Li$_7$AlTa$_2$O$_{10}$ in P-1 / G0W0@r2SCAN / least direct gap by G0W0 from r2SCAN: 7.58 eV / excess of the least direct gap over the band gap by G0W0 from r2SCAN: 0.17 eV
Nd$_2$GaAlO$_6$ in P2$_1$/c / G0W0@r2SCAN (remark: 4f levels left out) / least direct gap by G0W0 from r2SCAN: 6.97 eV / excess of the least direct gap over the band gap by G0W0 from r2SCAN: 0.09 eV